Simulation summary

With r²SCAN+rVV10 on r²SCAN geometries, we obtain for decohesion at a (111) layer of magnesium atoms substituting for iridium in iridium (space group Fm3̄m) (3.91 Mg per nm² or 1 per 4 primitive cells of the plane, neutral cell, cut between atomic planes 2.22 Å apart) (remark: not checked against measurements) a Griffith work of fracture after relaxation (both fracture surfaces together) of 5.64 J m-2.

Calculations on decohesion at a (100) layer of zinc atoms substituting for copper in copper (space group Fm3̄m) (3.92 Zn per nm² or 1 per 4 primitive cells of the plane, neutral cell, cut between atomic planes 1.79 Å apart) with DFT-r2SCAN (remark: not checked against measurements) yield a Griffith work of fracture after relaxation (both fracture surfaces together) of 3.30 J m-2.

Calculations on brittle cleavage parallel to the (210) crystallographic plane of molybdenum (space group Im3̄m) (cut between atomic planes 0.70 Å apart) with r²SCAN+rVV10 on r²SCAN geometries (remark: not checked against measurements; r2SCAN probably overstates the clean faces' magnetism) yield a relaxed work of separation W_sep in the 1×1 surface cell (both surfaces combined) of 7.41 J m-2, an unrelaxed cleavage energy (total for both faces) of 7.95 J m-2 and a maximum traction under rigid separation (estimated at the r2SCAN peak-traction opening) of 43.0 GPa.

With DFT-r2SCAN, we obtain for brittle cleavage on a (110) plane containing an interstitial hydrogen layer in niobium (space group Im3̄m) (3.24 H per nm² or 1 per 4 primitive cells of the plane, neutral cell, cut between atomic planes 2.34 Å apart) (remark: not checked against measurements) a Griffith work of fracture after relaxation (both fracture surfaces together) of 4.17 J m-2.

With RPBE on rescaled r²SCAN geometries, we obtain for cleavage on the (011) plane of TiSi (space group Pnma) (FeB-type structure, axes b < c < a, cut between atomic planes 0.62 Å apart, with Si outermost on both sides) (remark: not checked against measurements; may be of another magnetic state) a relaxed work of separation W_sep in the 1×1 surface cell (both surfaces combined) of 3.83 J m-2, an unrelaxed cleavage energy (total for both faces) of 3.98 J m-2 and a maximum traction under rigid separation (estimated at the r2SCAN peak-traction opening) of 29.8 GPa.

With PBEsol on rescaled r²SCAN geometries, we obtain for brittle cleavage parallel to the (110) crystallographic plane of vanadium carbide (space group Fm3̄m) (with a stepped cut in a cell of 4.14 × 5.86 Å) (remark: not checked against measurements; may be of another magnetic state; the slab has begun to turn into another phase) a relaxed work of separation W_sep for the lowest-energy structure found with r2SCAN (both surfaces combined) of 4.99 J m-2.

Calculations on decohesion at a (0001) layer of platinum atoms substituting for ruthenium in ruthenium (space group P6₃/mmc) (3.95 Pt per nm² or 1 per 4 primitive cells of the plane, neutral cell, cut between atomic planes 2.13 Å apart) with DFT-r2SCAN (remark: not checked against measurements) yield a Griffith work of fracture after relaxation (both fracture surfaces together) of 5.22 J m-2.

Calculations on brittle cleavage parallel to the (101̄0) crystallographic plane of titanium aluminum carbide (Ti₂AlC) (space group P6₃/mmc) (MAX-phase structure, a corrugated cut whose sides interlock by 0.88 Å, with Al outermost on both sides) with r²SCAN+rVV10 on r²SCAN geometries (remark: not checked against measurements; r2SCAN probably overstates the clean faces' magnetism) yield a relaxed work of separation W_sep in the 1×1 surface cell (both surfaces combined) of 4.62 J m-2.